[optB88-vdW] AlZr4 (I4/m), (001) surface, film 8.5 angstroms in thickness: calculated band gap = 0.00 eV
[MACE-MPA-0 (machine-learned potential)] ordered Hf0.75Ti0.25Au (Fmm2): E_f = -0.41 eV per atom
[rev-vdW-DF2] B3N2P (I-4m2), (100) surface, 6.9 Å film: valence band maximum below the vacuum level = 4.76 eV
[hybrid DFT (HSE06)] BiIn3Se6 (P21/m), (010) surface, film 4.1 angstroms in thickness: calculated lowest direct band-gap energy E_dir = 2.305 eV
[DFT (r2SCAN)] As3Ca2Ni4P (C222), antimony replacing arsenic (4-fold site), 1/9 substitution: a-axis length = 5.782 Å, lattice constant b = 5.808 Å, lattice parameter c = 9.544 Å, average bond length at the dopant site (4 nearest neighbors) = 2.431 Å, relative change in mean atomic volume = 1.837 %
[DFT (PBEsol)] V8Ru (I4/mmm), (101) surface, 11.2 Å film: work function φ = 3.89 eV
[hybrid DFT (HSE06)] Mo4Sc3 (I4/mmm), (001) surface, film 12.6 angstroms in thickness: DOS near E_F (about ±0.2 eV) = 0.672 states/eV per atom
[DFT (LDA)] Au2InY (P63/mmc): DOS near E_F (about ±0.2 eV) = 0.489 states/eV per atom
[DFT (PBEsol)] Ir7Pt (Fm-3m), neutral iridium antisite on the platinum site, 32-atom supercell, Ir-rich conditions: formation energy E_f = -0.17 eV
[DFT (r2SCAN)] FeMn2Ni6Pd3 (Amm2): DOS near E_F (about ±0.4 eV) = 0.536 states/eV per atom, spin polarization around the Fermi energy = -45.15 %, largest on-site spin moment = 3.904 μB
[DFT (PBEsol)] Co7Ti2, thin (001)-oriented layer, with a thickness of about 12 Å: work function φ = 4.95 eV
[DFT (PBEsol)] Ga3AlP2Sb2 (R3m), Cd substituting for Ga (site 1 of 3), 1 in 12: substitutional energy = 0.29 eV
[r2SCAN+rVV10] AgCuMg4 (I422), (100) surface, film 6.5 angstroms in thickness: surface energy = 1.17 J/m²
[r2SCAN+rVV10] SbAs3Te6 (P21/m), P substituting for As (site 1 of 3), 1 in 12: calculated maximum gap around the Fermi energy = 0.412 eV, calculated electronic gap between occupied and empty levels = 0.412 eV
[DFT (PBEsol)] Co2Rb2RhS4 (Fmmm), (110) surface, film 4.9 angstroms in thickness: surface energy = 0.79 J/m²
[DFT (PBEsol)] BaCo2N2 (I4/mcm), (101) surface, film 7.5 angstroms in thickness: work function φ = 3.49 eV
[DFT (PBEsol)] O6Sr2TaTi (Fm-3m), neutral nitrogen interstitial, 30-atom supercell, referenced to the pure elements: formation energy E_f = 7.14 eV
[DFT (PBEsol)] YNi4In (F-43m), neutral Y-on-In antisite, 24-atom cell: DOS near E_F (about ±0.4 eV) = 0.764 states/eV per atom
[EV93] MgSSeZn (Pm): calculated maximum gap around the Fermi energy = 2.626 eV, calculated electronic gap between occupied and empty levels = 2.626 eV
[DFT (r2SCAN)] TiCoNiZn (F-43m), neutral Zn-on-Ti antisite, 32-atom cell: DOS near E_F (about ±0.4 eV) = 0.696 states/eV per atom
[hybrid DFT (HSE06)] Au3KSn3 (Pmmn), (001) surface, film 9.3 angstroms in thickness: calculated band gap = 0.00 eV
[DFT (r2SCAN)] Ni2CuIn2 (P-3m1), (10-10) surface, 7.1 Å film: average nearest-neighbor distance ⟨d_NN⟩ = 2.486 Å, slab thickness between the outermost nuclei = 6.138 Å, separation of the closest pair of atoms = 2.413 Å
[DFT (r2SCAN)] chalcopyrite BCuSe2, tin replacing copper, 1/8 substitution: a-axis length = 5.406 Å, lattice parameter c = 9.583 Å, average bond length at the dopant site (4 nearest neighbors) = 2.735 Å, relative change in mean atomic volume = 3.515 %
[DFT (PBEsol)] In3S2Te2 (P-1): volume per atom = 25.9 A^3/atom